Simulation summary

evGW0@r2SCAN gives Al4CO4 [Cmc21] (+4.5% shear strain between [010] and [100]) an onset of strong absorption (10 per μm) of 7.158 eV, a reflectance at 589 nm of 6.579 %, a refractive index at 589 nm of 1.690, an extinction coefficient at 589 nm of 0.000, a refractive index at 193 nm of 1.986 and an extinction coefficient at 193 nm of 0.005. In the lab, unstrained Al4CO4 (orthorhombic) shows a refractive index of 2.01 (at 589 nm, greatest principal value).
r²SCAN predicts that KWOsO6 [P312] has an onset of strong absorption (10 per μm) of 2.613 eV, a reflectance at 589 nm of 19.26 %, a refractive index at 589 nm of 2.564, an extinction coefficient at 589 nm of 0.015, a refractive index at 193 nm of 2.036 and an extinction coefficient at 193 nm of 0.685.
r²SCAN predicts that monoclinic yttrium tantalum niobium oxide Y2TaNbO8 [No. 3] has an onset of strong absorption (10 per μm) of 4.783 eV, a reflectance at 589 nm of 14.30 %, a refractive index at 589 nm of 2.216, an extinction coefficient at 589 nm of 0.000 and a refractive index at 193 nm of 2.409.
r²SCAN predicts that monoclinic Ge2PN3 [No. 4] has an onset of strong absorption (10 per μm) of 2.120 eV, a reflectance at 589 nm of 34.25 %, a refractive index at 589 nm of 3.768, an extinction coefficient at 589 nm of 0.438, a refractive index at 193 nm of 2.261 and an extinction coefficient at 193 nm of 1.611.
M06-SX predicts that CsCl-type strontium telluride (at a pressure of 2 GPa) has an onset of strong absorption (10 per μm) of 2.564 eV, a reflectance at 589 nm of 23.52 %, a refractive index at 589 nm of 2.883, an extinction coefficient at 589 nm of 0.021, a refractive index at 193 nm of 1.927 and an extinction coefficient at 193 nm of 2.376. Measurements on SrTe (Fm-3m) at ambient pressure find a refractive index of 2.41 (at 589 nm).
GGA-PBEsol predicts that monoclinic CaTeF6 [No. 12] has an onset of strong absorption (10 per μm) of 4.555 eV, a reflectance at 589 nm of 5.783 %, a refractive index at 589 nm of 1.633, an extinction coefficient at 589 nm of 0.000, a refractive index at 193 nm of 1.454 and an extinction coefficient at 193 nm of 0.000.
HSE gives tetragonal VSc2AsO8 [No. 82] an onset of strong absorption (10 per μm) of 4.382 eV, a reflectance at 589 nm of 14.19 %, a refractive index at 589 nm of 2.209, an extinction coefficient at 589 nm of 0.000, a refractive index at 193 nm of 2.497 and an extinction coefficient at 193 nm of 0.698.
GW (G0W0 from HSE06) predicts that Pb2ZrSnO6 [P4/mmm] has an onset of strong absorption (10 per μm) of 4.533 eV, a reflectance at 589 nm of 16.78 %, a refractive index at 589 nm of 2.388, an extinction coefficient at 589 nm of 0.000, a refractive index at 193 nm of 2.480 and an extinction coefficient at 193 nm of 1.279.